Computed values

Ir(111) (clean surface), surface Ir atom (bonded to 9 Ir, and to Cl of the adsorbate; 0.1 Å above the adsorbate-free surface's top heavy atom) beside intact adsorbed SiMe3Cl, surface coverage 0.98 nm⁻² | r2SCAN on r2SCAN+rVV10 geometries (remark: at best metastable, as a reacted form is lower) | Bader effective charge of iridium in the ground state: 0.03 e | Ir Bader charge (core-hole state, incl. hole charge): -0.12 e